r²SCAN+rVV10 gives BaI2O6 (Cc, monoclinic) a bulk modulus of 35 GPa.